Calculated properties

Within rev-vdW-DF2//r2SCAN+rVV10, the reaction SiH2I2(g) → SiH2I* + I* (dissociative adsorption) at the two atoms of one dimer (bare Si and bare Si) on otherwise Cl-passivated Si(001)-2×1 surface (surface supercell of 2.36 nm²) (remark: not checked against measurements) is found to have an E$_{ads}$ before reaction (negative = bound) of -0.93 eV and an energy of reaction, from isolated reactants to product of -2.29 eV.
Within HSE06-D3(BJ)//r2SCAN+rVV10, the etch step (*O)3Ge(OH) + HCl(g) → (*O)3GeCl + H2O(g) (HCl replacing OH; Ge in place of the reacting Si atom) on hydroxylated (101) face of α-cristobalite (SiO$_2$) bearing 4.9 Q³ silanols per nm² (in-plane cell area of 1.63 nm²) (remark: not checked against measurements) is found to have an adsorption energy E$_{ads}$ before reaction (negative = exothermic) of -0.40 eV, a relative energy of the separated products (separated reactants = 0) of -0.19 eV, a reaction energy from separated reactants to separated products at the most favorable site found of -0.28 eV, a reaction energy before product desorption (relative to isolated reactants) of -0.54 eV and a desorption energy of the gas-phase product of 0.36 eV.